Relaxed structures from a DFT study of these cases:
- an N vacancy with added O near the interface of HfO2 on GaN(0001)
- an N vacancy near the interface of HfO2 on GaN(0001)

They can include metastable forms and reference structures, such as a clean host or a free molecule. Learned potentials proposed many of the starting structures, and made any amorphous part.

A periodic cell (Ga75H4Hf36N74O74, net moment 1 μB), relaxed in HSE06:
263
Lattice="11.4785 0 0 -0.4415 11.47 0 0.3635 -0.1144 23.3649" pbc="T T T"
N 6.718 0.426 0.082
N 8.945 2.607 0.086
N 5.774 3.387 0.08
N 2.564 3.983 0.117
N 4.888 6.391 0.126
N 10.249 7.875 0.099
N 0.991 10.258 0.117
N 0.57 1.599 0.185
N 10.973 4.728 0.152
N 1.836 7.029 0.151
N 6.997 8.639 0.21
N 4.163 9.35 0.219
N 8.005 5.641 0.273
N 9.329 10.932 0.328
N 3.664 0.986 0.362
Ga 4.367 4.576 0.72
Ga 0.553 8.433 0.702
Ga 8.817 9.082 0.72
Ga 8.482 0.851 0.787
Ga 10.728 2.917 0.818
Ga 7.543 3.793 0.779
Ga 1.257 5.266 0.803
Ga 9.83 6.112 0.825
Ga 5.838 10.082 0.842
Ga 2.795 10.603 0.763
Ga 5.389 1.634 0.865
Ga 2.244 2.208 0.9
Ga 6.629 6.864 0.948
Ga 3.553 7.614 0.895
Ga -0.338 11.395 0.984
N 4.439 4.58 2.72
N 0.51 8.398 2.708
N 8.88 9.141 2.722
N 8.466 0.768 2.752
N 5.375 1.548 2.8
N 2.266 2.264 2.834
N 10.674 3.007 2.79
N 7.57 3.82 2.754
N 1.353 5.323 2.766
N 9.773 6.106 2.78
N 3.575 7.626 2.824
N 5.825 9.982 2.796
N 2.727 10.675 2.758
N 6.662 6.861 2.851
N -0.377 11.422 2.882
Ga 6.708 0.281 3.424
Ga 3.606 0.987 3.407
Ga 8.898 2.542 3.407
Ga 5.792 3.342 3.394
Ga 2.693 4.065 3.402
Ga 11.08 4.806 3.409
Ga 8.017 5.592 3.428
Ga 4.886 6.337 3.426
Ga 1.793 7.11 3.397
Ga 10.22 7.899 3.376
Ga 7.129 8.671 3.407
Ga 4.056 9.427 3.397
Ga 0.979 10.147 3.418
Ga 9.307 10.917 3.407
Ga 0.502 1.754 3.463
N 10.211 7.889 5.349
N 6.699 0.248 5.367
N 3.597 0.999 5.361
N 0.497 1.767 5.404
N 8.893 2.534 5.372
N 5.797 3.318 5.351
N 2.701 4.07 5.362
N 11.088 4.822 5.373
N 8.01 5.595 5.38
N 4.91 6.354 5.373
N 1.811 7.117 5.368
N 7.129 8.652 5.366
N 4.046 9.416 5.356
N 0.951 10.165 5.373
N 9.322 10.93 5.363
Ga 11.533 -0.029 5.992
Ga 8.461 0.743 6.007
Ga 5.369 1.52 5.969
Ga 2.273 2.28 5.991
Ga 10.654 3.046 6.028
Ga 7.567 3.809 5.998
Ga 4.465 4.575 5.998
Ga 1.371 5.331 6.001
Ga 9.777 6.108 6.007
Ga 6.678 6.874 6.003
Ga 3.59 7.637 5.977
Ga 0.485 8.391 5.999
Ga 8.89 9.154 6.017
Ga 5.809 9.929 5.991
Ga 2.718 10.683 5.99
N 11.534 -0.017 7.945
N 5.378 1.504 7.909
N 2.273 2.292 7.941
N 4.465 4.576 7.944
N 3.593 7.637 7.944
N 5.804 9.921 7.939
N 2.709 10.683 7.938
N 8.465 0.726 7.96
N 10.665 3.05 7.996
N 7.571 3.802 7.952
N 1.371 5.345 7.977
N 9.773 6.103 7.97
N 6.673 6.876 7.966
N 0.478 8.389 7.966
N 8.894 9.156 7.977
Ga 3.611 1.01 8.531
Ga 5.787 3.285 8.546
Ga 1.828 7.136 8.497
Ga 6.688 0.227 8.575
Ga 0.523 1.752 8.588
Ga 8.886 2.508 8.574
Ga 2.707 4.072 8.596
Ga 11.087 4.846 8.646
Ga 8.001 5.598 8.584
Ga 4.905 6.352 8.589
Ga 10.191 7.876 8.642
Ga 7.123 8.667 8.621
Ga 4.046 9.425 8.576
Ga 0.935 10.186 8.564
Ga 9.351 10.931 8.633
N 6.693 0.213 10.518
N 3.628 1.013 10.451
N 8.877 2.477 10.541
N 5.777 3.273 10.473
N 2.704 4.095 10.542
N 7.974 5.59 10.531
O 1.869 7.214 10.47
N 4.034 9.435 10.53
N 0.929 10.174 10.498
N 0.552 1.752 10.555
N 11.071 4.836 10.637
N 4.867 6.354 10.555
N 10.195 7.86 10.604
N 7.113 8.681 10.573
N 9.375 10.931 10.598
Ga 7.532 3.781 11.034
Ga 2.351 2.275 11.115
Ga 10.658 3.008 11.063
Ga 6.668 6.896 11.131
Ga 2.695 10.723 11.077
Ga 8.436 0.669 11.156
Ga 5.382 1.498 11.155
Ga 4.487 4.542 11.19
Ga 3.635 7.689 11.184
Ga 0.439 8.449 11.169
Ga 11.578 -0.026 11.262
Ga 9.703 6.102 11.329
Ga 8.875 9.157 11.327
Ga 5.779 9.956 11.254
Ga 1.383 5.292 11.353
O 10.619 2.786 12.92
O 7.548 3.665 12.892
H 8.864 9.23 12.883
O 2.524 10.951 12.868
O 5.363 1.264 12.952
O 2.505 2.249 12.989
O 4.889 4.263 12.999
O 6.401 6.91 12.966
O 3.396 7.837 13.033
O 0.673 8.626 12.995
O 0.339 0.07 13.127
O 8.315 0.612 13.078
O 2.305 5.169 13.072
O 9.183 6.208 13.094
O 5.658 9.931 13.109
Hf 1.546 6.953 13.843
Hf 8.835 2.461 13.894
Hf 0.74 1.929 13.979
Hf 3.905 0.799 14.138
Hf 6.567 5.131 14.062
Hf 5.137 8.063 14.181
Hf 1.233 10.16 14.348
Hf 3.575 4.409 14.535
Hf 6.888 11.087 14.607
O 11.456 5.905 14.664
O 4.803 6.108 14.668
O 8.89 4.112 15.038
Hf 9.465 6.185 15.027
O 6.812 9.007 14.974
O 1.871 0.783 15.165
O 1.549 3.376 15.221
O 3.085 10.445 15.179
O 10.444 1.865 15.368
O 5.58 0.361 15.528
O 7.733 1.703 15.488
O 4.012 2.46 15.492
O 2.443 5.937 15.46
O 1.419 8.254 15.46
O 7.468 6.311 15.596
O 5.926 4.101 15.697
O 11.311 10.158 15.794
O 8.537 10.725 15.863
O 4.281 8.398 16.119
O 9.693 7.931 16.224
Hf 0.731 4.915 16.319
Hf 10.713 0.183 16.666
Hf 5.989 2.215 16.662
Hf 7.829 8.849 16.658
O 9.989 5.23 16.836
Hf 9.356 3.141 16.887
Hf 4.207 10.405 16.859
Hf 2.514 2.186 17.034
Hf 2.971 7.159 17.011
O 6.243 10.147 17.146
Hf -0.001 8.584 17.161
O 2.466 4.314 17.334
O 4.634 5.856 17.314
Hf 6.655 5.477 17.404
O 7.497 3.472 17.514
O 0.706 6.568 17.505
O 0.832 1.196 17.558
O 11.388 3.598 17.606
O 3.533 0.498 17.728
O 6.891 7.502 17.906
O 2.029 8.889 17.879
O 9.787 1.45 18.023
O 4.423 2.811 18.118
O 10.62 10.203 18.175
O 6.093 0.889 18.311
O 8.201 9.556 18.671
Hf 3.822 4.722 18.805
Hf 10.391 5.63 18.836
O 8.419 5.805 18.788
O 4.42 9.821 18.846
O 3.058 6.709 19.078
O 10.444 7.653 19.118
Hf 11.516 2.264 19.191
O 5.862 4.848 19.242
Hf 6.38 10.549 19.164
O 2.101 2.764 19.336
Hf 4.345 1.146 19.608
O 10.07 3.736 19.629
Hf 7.912 7.58 19.713
Hf 2.852 8.913 19.725
Hf 9.653 10.467 19.942
O 11.406 0.557 20.304
O 8.366 0.16 20.419
O 6.441 8.906 20.439
O 2.348 10.692 20.381
O 5.729 0.058 20.726
O 5.567 2.496 20.688
O 1.352 5.121 20.798
O 1.358 7.886 20.865
O 3.904 4.692 20.956
O 9.042 8.734 20.994
Hf 6.156 4.4 21.149
O 10.056 5.904 21.056
O 4.004 7.917 21.134
O 6.889 6.452 21.182
O 11.163 9.86 21.241
O 2.953 1.48 21.313
O 11.651 2.844 21.29
O 7.936 3.409 21.272
Hf 10.843 7.826 21.295
Hf 2.118 3.336 21.438
Hf 2.644 6.431 21.446
Hf 7.107 1.331 21.489
Hf 1.442 -0.062 21.609
Hf 9.988 3.934 21.664
Hf 5.782 8.019 22.067
H 8.261 5.764 22.649
H 3.969 0.979 22.711
H 9.797 10.818 22.684

A periodic cell (Ga75H4Hf36N74O74, charge -1), relaxed in HSE06:
263
Lattice="11.4785 0 0 -0.4415 11.47 0 0.3635 -0.1144 23.3649" pbc="T T T"
N 6.707 0.428 0.07
N 8.943 2.61 0.096
N 5.761 3.396 0.08
N 2.558 3.989 0.109
N 4.878 6.402 0.136
N 10.242 7.871 0.09
N 0.983 10.257 0.117
N 0.56 1.606 0.197
N 10.967 4.729 0.153
N 1.827 7.026 0.151
N 6.99 8.642 0.212
N 4.152 9.356 0.213
N 7.993 5.644 0.274
N 9.318 10.935 0.316
N 3.656 0.989 0.376
Ga 4.36 4.583 0.718
Ga 0.539 8.431 0.7
Ga 8.814 9.081 0.708
Ga 8.47 0.854 0.782
Ga 10.722 2.923 0.829
Ga 7.53 3.795 0.776
Ga 1.246 5.263 0.804
Ga 9.82 6.111 0.82
Ga 5.825 10.087 0.839
Ga 2.786 10.609 0.77
Ga 5.381 1.643 0.859
Ga 2.234 2.213 0.903
Ga 3.543 7.624 0.896
Ga 6.62 6.865 0.955
Ga -0.35 11.402 0.978
N 8.442 0.775 2.747
N 4.414 4.59 2.719
N 0.488 8.404 2.704
N 8.858 9.149 2.712
N 5.354 1.559 2.796
N 2.244 2.275 2.836
N 10.651 3.016 2.797
N 7.545 3.828 2.751
N 1.33 5.331 2.765
N 9.748 6.112 2.776
N 3.551 7.637 2.823
N 5.803 9.992 2.793
N 2.704 10.685 2.76
N 6.64 6.869 2.854
N 11.078 11.429 2.876
Ga 6.683 0.293 3.423
Ga 3.584 0.999 3.411
Ga 8.87 2.551 3.407
Ga 5.765 3.353 3.396
Ga 2.668 4.076 3.408
Ga 11.056 4.816 3.414
Ga 7.992 5.598 3.431
Ga 4.861 6.345 3.428
Ga 1.768 7.117 3.4
Ga 10.195 7.906 3.371
Ga 7.108 8.681 3.407
Ga 4.031 9.437 3.399
Ga 0.954 10.154 3.416
Ga 9.283 10.925 3.404
Ga 0.48 1.761 3.464
N 10.174 7.901 5.338
N 6.661 0.267 5.363
N 3.561 1.017 5.364
N 0.464 1.777 5.401
N 8.851 2.547 5.368
N 5.755 3.336 5.351
N 2.661 4.087 5.362
N 11.051 4.836 5.373
N 7.969 5.606 5.38
N 4.873 6.365 5.371
N 1.775 7.13 5.367
N 7.096 8.666 5.364
N 4.011 9.431 5.352
N 0.915 10.178 5.366
N 9.288 10.941 5.356
Ga 11.498 -0.017 5.993
Ga 8.426 0.754 6.005
Ga 5.331 1.541 5.978
Ga 2.234 2.302 6.004
Ga 10.616 3.056 6.022
Ga 7.522 3.821 6.007
Ga 4.419 4.59 6.012
Ga 1.333 5.345 6.017
Ga 9.736 6.123 6.006
Ga 6.636 6.886 6.009
Ga 3.555 7.651 5.978
Ga 0.444 8.405 5.998
Ga 8.858 9.165 6.02
Ga 5.773 9.947 5.986
Ga 2.679 10.698 5.991
N 11.49 -0.005 7.94
N 5.329 1.534 7.915
N 2.223 2.323 7.949
N 3.553 7.66 7.933
N 5.761 9.948 7.927
N 2.659 10.7 7.934
N 8.423 0.736 7.95
N 10.613 3.056 7.976
N 7.509 3.816 7.959
N 4.398 4.598 7.95
N 1.314 5.368 7.986
N 9.713 6.125 7.958
N 6.616 6.894 7.968
N 0.42 8.411 7.953
N 8.857 9.168 7.977
Ga 3.557 1.032 8.528
Ga 1.781 7.168 8.492
Ga 6.643 0.254 8.571
Ga 0.473 1.765 8.588
Ga 8.837 2.521 8.569
Ga 5.713 3.322 8.585
Ga 11.016 4.855 8.638
Ga 7.946 5.612 8.585
Ga 4.844 6.362 8.607
Ga 7.079 8.692 8.606
Ga 4.005 9.448 8.572
Ga 0.886 10.197 8.575
Ga 9.309 10.946 8.639
Ga 2.647 4.106 8.66
Ga 10.148 7.882 8.659
N 3.566 1.035 10.438
O 1.841 7.364 10.395
N 6.644 0.256 10.509
N 0.489 1.752 10.545
N 8.813 2.479 10.521
N 5.67 3.337 10.508
N 7.887 5.608 10.528
N 7.071 8.721 10.545
N 4.01 9.481 10.519
N 0.875 10.19 10.507
N 2.604 4.138 10.603
N 10.921 4.823 10.584
N 4.792 6.382 10.565
N 10.155 7.85 10.634
N 9.328 10.942 10.603
Ga 7.451 3.781 11.026
Ga 5.316 1.546 11.129
Ga 2.285 2.305 11.104
Ga 10.594 3.007 11.053
Ga 6.589 6.936 11.08
Ga 2.648 10.747 11.063
Ga 8.387 0.689 11.156
Ga 3.58 7.736 11.156
Ga 0.419 8.448 11.189
Ga 5.748 10.002 11.242
Ga 11.535 -0.021 11.282
Ga 9.605 6.084 11.338
Ga 8.831 9.166 11.322
Ga 4.352 4.629 11.396
Ga 1.185 5.348 11.449
O 5.315 1.336 12.921
O 10.649 2.739 12.914
O 7.698 3.667 12.858
O 6.453 7.038 12.915
H 8.833 9.221 12.88
O 2.549 10.906 12.866
O 2.455 2.161 12.958
O 3.456 7.885 13.022
O 0.758 8.504 12.999
O 0.335 -0.012 13.149
O 8.319 0.625 13.087
O 5.229 4.382 13.066
O 5.707 10.013 13.105
O 2.909 5.186 13.194
O 9.026 6.113 13.153
Hf 1.741 6.77 13.771
Hf 8.886 2.454 13.905
Hf 0.762 1.859 13.986
Hf 6.883 5.288 13.959
Hf 3.907 0.796 14.115
Hf 5.175 8.17 14.151
Hf 1.311 10.042 14.34
O 0.082 5.826 14.635
Hf 6.957 11.088 14.641
Hf 4.038 4.57 14.753
O 5.115 6.273 14.774
O 6.878 9.015 14.944
O 8.923 4.118 15.046
Hf 9.62 6.187 15.064
O 3.18 10.396 15.142
O 1.95 0.728 15.165
O 1.447 3.219 15.338
O 10.445 1.82 15.387
O 5.626 0.375 15.501
O 7.792 1.689 15.53
O 4.097 2.483 15.501
O 2.539 5.864 15.513
O 1.522 8.174 15.461
O 6.076 4.139 15.616
O 7.639 6.397 15.67
O -0.066 10.13 15.818
O 8.603 10.67 15.874
O 4.342 8.414 16.148
O 9.778 7.93 16.219
Hf 0.807 4.857 16.326
Hf 6.027 2.21 16.635
Hf 7.852 8.746 16.633
Hf 10.746 0.135 16.659
O 10.048 5.206 16.824
Hf 4.271 10.425 16.842
Hf 9.382 3.11 16.895
Hf 2.527 2.146 16.981
Hf 2.994 7.198 16.975
O 6.312 10.132 17.111
O 4.619 5.706 17.205
Hf 0.059 8.553 17.184
O 2.46 4.222 17.387
Hf 6.683 5.458 17.353
O 7.524 3.464 17.522
O 0.751 6.537 17.504
O 0.847 1.188 17.562
O 3.547 0.464 17.713
O 11.395 3.634 17.699
O 6.846 7.475 17.923
O 2.038 8.884 17.894
O 9.824 1.421 18.03
O 4.475 2.799 18.105
O 10.648 10.178 18.187
O 6.087 0.841 18.262
O 8.225 9.487 18.657
Hf 3.834 4.706 18.792
Hf 10.451 5.574 18.835
O 8.473 5.808 18.755
O 4.46 9.773 18.817
O 3.149 6.714 19.025
O 10.531 7.61 19.121
Hf 6.403 10.515 19.137
Hf 11.534 2.228 19.196
O 5.888 4.877 19.217
O 2.18 2.653 19.365
Hf 4.333 1.161 19.568
O 10.049 3.684 19.652
Hf 7.908 7.542 19.705
Hf 2.895 8.885 19.715
Hf 9.667 10.425 19.933
O 11.394 0.536 20.339
O 8.369 0.122 20.398
O 6.454 8.894 20.446
O 2.351 10.655 20.365
O 5.73 0.046 20.684
O 5.577 2.484 20.657
O 1.432 5.086 20.713
O 1.398 7.841 20.855
O 3.955 4.674 20.961
O 9.061 8.685 20.975
Hf 6.164 4.386 21.118
O 10.094 5.862 21.055
O 4.023 7.879 21.14
O 6.902 6.434 21.195
O 11.184 9.818 21.223
O 11.684 2.851 21.286
O 7.933 3.374 21.273
Hf 10.873 7.79 21.269
O 2.972 1.428 21.355
Hf 2.153 3.299 21.422
Hf 7.101 1.298 21.459
Hf 2.674 6.403 21.465
Hf 1.458 -0.099 21.601
Hf 9.987 3.903 21.665
Hf 5.796 8.011 22.071
H 8.244 5.763 22.65
H 3.947 0.978 22.723
H 9.784 10.835 22.672

A periodic cell (Ga75H4Hf36N74O74, charge -1), relaxed in HSE06:
263
Lattice="11.4785 0 0 -0.4415 11.47 0 0.3635 -0.1144 23.3649" pbc="T T T"
N 6.73 0.41 0.083
N 8.963 2.59 0.089
N 5.79 3.355 0.082
N 2.578 3.962 0.107
N 4.908 6.368 0.114
N 1.847 7.012 0.142
N 10.258 7.861 0.104
N 1.001 10.241 0.118
N 0.578 1.575 0.197
N 10.99 4.712 0.158
N 7.01 8.622 0.209
N 4.176 9.334 0.215
N 8.024 5.622 0.272
N 9.341 10.913 0.337
N 3.675 0.966 0.363
Ga 4.384 4.551 0.712
Ga 0.565 8.417 0.704
Ga 8.828 9.065 0.731
Ga 8.495 0.833 0.786
Ga 10.745 2.9 0.826
Ga 7.557 3.773 0.778
Ga 1.276 5.247 0.8
Ga 9.849 6.096 0.833
Ga 5.852 10.065 0.838
Ga 2.804 10.583 0.763
Ga 5.4 1.609 0.873
Ga 2.255 2.19 0.897
Ga 6.644 6.846 0.939
Ga 3.57 7.593 0.883
Ga -0.324 11.372 0.996
N 4.455 4.556 2.712
N 0.528 8.377 2.705
N 8.9 9.12 2.73
N 8.484 0.75 2.753
N 5.389 1.525 2.804
N 2.281 2.246 2.833
N 10.694 2.991 2.798
N 7.588 3.801 2.753
N 1.372 5.303 2.76
N 9.796 6.087 2.786
N 6.684 6.84 2.841
N 3.594 7.606 2.809
N 5.844 9.964 2.791
N 2.738 10.656 2.755
N -0.359 11.399 2.892
Ga 6.726 0.261 3.425
Ga 3.618 0.965 3.41
Ga 8.917 2.523 3.412
Ga 5.808 3.321 3.392
Ga 2.708 4.047 3.409
Ga 11.105 4.789 3.424
Ga 8.038 5.573 3.429
Ga 4.906 6.315 3.414
Ga 1.812 7.09 3.397
Ga 10.245 7.88 3.394
Ga 7.146 8.65 3.406
Ga 4.072 9.409 3.39
Ga 0.995 10.119 3.432
Ga 9.324 10.898 3.416
Ga 0.519 1.732 3.471
N 5.818 3.295 5.346
N 4.064 9.404 5.338
N 6.72 0.231 5.364
N 3.611 0.978 5.361
N 0.515 1.74 5.411
N 8.916 2.515 5.374
N 2.715 4.054 5.367
N 11.119 4.805 5.387
N 8.036 5.575 5.377
N 4.936 6.327 5.351
N 1.837 7.097 5.352
N 10.244 7.868 5.365
N 7.151 8.633 5.36
N 0.967 10.132 5.385
N 9.343 10.911 5.368
Ga 8.48 0.724 6.011
Ga 5.384 1.498 5.968
Ga 2.29 2.261 5.996
Ga 10.678 3.028 6.037
Ga 7.586 3.79 5.997
Ga 4.485 4.556 5.991
Ga 1.403 5.336 6.042
Ga 9.802 6.088 6.021
Ga 6.698 6.852 5.995
Ga 3.613 7.617 5.963
Ga 8.913 9.132 6.021
Ga 5.825 9.909 5.984
Ga 2.731 10.658 5.996
Ga 11.115 11.411 6.007
Ga 0.529 8.35 6.051
N 5.388 1.48 7.907
N 2.29 2.265 7.942
N 7.588 3.782 7.948
N 4.489 4.55 7.931
N 6.706 6.853 7.949
N 3.661 7.629 7.88
N 5.827 9.909 7.925
N 2.714 10.66 7.941
N 8.483 0.709 7.96
N 10.684 3.029 8.003
N 1.411 5.355 8.01
N 9.797 6.082 7.982
N 0.532 8.336 8.01
N 8.914 9.137 7.974
N 11.115 11.421 7.962
Ga 3.622 0.978 8.537
Ga 5.803 3.261 8.539
Ga 6.702 0.206 8.571
Ga 0.541 1.726 8.591
Ga 8.9 2.492 8.573
Ga 2.725 4.054 8.579
Ga 11.126 4.834 8.649
Ga 8.022 5.579 8.585
Ga 4.93 6.337 8.566
Ga 7.137 8.645 8.605
Ga 4.065 9.4 8.559
Ga 0.949 10.131 8.598
Ga 9.366 10.909 8.638
Ga 10.225 7.863 8.653
Ga 1.96 7.142 8.756
N 6.689 0.184 10.512
N 3.632 0.966 10.459
N 8.861 2.453 10.542
N 5.788 3.237 10.466
N 2.736 4.026 10.526
N 7.971 5.57 10.53
N 4.882 6.322 10.526
N 4.022 9.406 10.507
N 0.911 10.129 10.544
N 0.559 1.727 10.562
N 11.059 4.773 10.639
N 10.106 7.875 10.599
N 7.078 8.664 10.55
N 9.37 10.921 10.603
Ga 7.529 3.77 11.039
Ga 3.418 7.596 10.962
Ga 2.367 2.219 11.127
Ga 10.638 2.963 11.056
Ga 6.643 6.881 11.116
Ga 2.696 10.667 11.095
Ga 8.423 0.649 11.153
Ga 5.386 1.466 11.152
Ga 4.511 4.526 11.151
Ga 5.74 9.918 11.226
Ga 11.57 -0.037 11.28
Ga 1.373 5.097 11.334
Ga 9.705 6.093 11.305
Ga 0.279 8.491 11.324
Ga 8.807 9.151 11.318
O 1.016 6.843 11.791
O 10.607 2.792 12.92
O 7.524 3.684 12.906
O 3.365 7.825 12.947
H 8.781 9.254 12.874
O 2.507 10.983 12.877
O 5.378 1.26 12.957
O 2.507 2.278 13.011
O 4.84 4.253 12.976
O 6.397 6.924 12.962
O 0.324 0.12 13.142
O 8.31 0.619 13.07
O 2.133 5.072 13.088
O 9.219 6.221 13.075
O 5.634 9.937 13.086
O 0.497 8.779 13.161
Hf 1.521 7.03 13.792
Hf 8.817 2.475 13.89
Hf 0.717 1.95 13.995
Hf 3.906 0.821 14.141
Hf 6.49 5.144 14.059
Hf 5.081 8.068 14.107
Hf 1.219 10.219 14.394
Hf 3.454 4.394 14.454
O 4.74 6.096 14.623
Hf 6.864 11.09 14.576
O 11.443 5.96 14.684
O 8.945 4.116 15.035
Hf 9.452 6.201 15.006
O 6.769 9.023 14.961
O 1.878 0.82 15.179
O 3.104 10.476 15.178
O 1.519 3.386 15.257
O 10.44 1.865 15.376
O 2.414 5.954 15.432
O 5.584 0.384 15.532
O 7.729 1.723 15.478
O 4.006 2.498 15.479
O 1.439 8.284 15.492
O 7.451 6.321 15.57
O 5.977 4.118 15.728
O 11.299 10.192 15.831
O 8.514 10.739 15.852
O 4.278 8.415 16.087
O 9.679 7.956 16.218
Hf 0.713 4.963 16.321
Hf 7.806 8.862 16.63
Hf 10.674 0.196 16.683
Hf 5.995 2.237 16.658
O 9.968 5.262 16.845
Hf 9.365 3.167 16.882
Hf 4.211 10.42 16.857
Hf 2.508 2.213 17.032
Hf 2.965 7.19 16.967
Hf -0.013 8.6 17.156
O 6.235 10.153 17.158
O 4.648 5.884 17.297
O 2.447 4.348 17.352
Hf 6.67 5.48 17.391
O 0.815 1.226 17.546
O 7.517 3.472 17.532
O 0.683 6.592 17.53
O 11.374 3.648 17.638
O 3.534 0.52 17.718
O 6.911 7.506 17.893
O 2.025 8.908 17.879
O 9.783 1.471 18.038
O 4.43 2.842 18.106
O 10.617 10.213 18.197
O 6.091 0.906 18.311
O 8.198 9.576 18.668
Hf 3.829 4.769 18.78
Hf 10.392 5.618 18.849
O 8.418 5.793 18.811
O 4.415 9.836 18.848
O 3.065 6.741 19.055
O 10.379 7.647 19.139
Hf 11.52 2.268 19.192
O 5.871 4.869 19.231
Hf 6.375 10.564 19.17
O 2.128 2.719 19.322
Hf 4.345 1.186 19.587
O 10.073 3.728 19.659
Hf 7.939 7.595 19.688
Hf 2.853 8.917 19.714
Hf 9.642 10.479 19.955
O 11.397 0.568 20.314
O 8.357 0.177 20.427
O 6.443 8.914 20.432
O 2.323 10.68 20.387
O 5.719 0.083 20.725
O 5.57 2.522 20.676
O 1.378 5.108 20.745
O 3.917 4.712 20.944
O 1.343 7.88 20.854
O 9.032 8.752 21.012
Hf 6.168 4.425 21.13
O 10.083 5.895 21.081
O 4.006 7.912 21.134
O 6.91 6.463 21.171
O 2.965 1.473 21.322
O 11.686 2.849 21.298
O 7.94 3.42 21.283
Hf 10.831 7.834 21.301
O 11.155 9.869 21.255
Hf 2.153 3.336 21.417
Hf 2.636 6.437 21.429
Hf 7.096 1.349 21.497
Hf 1.438 -0.058 21.616
Hf 10.006 3.927 21.682
Hf 5.796 8.013 22.052
H 8.287 5.746 22.648
H 3.983 0.958 22.711
H 9.818 10.789 22.694
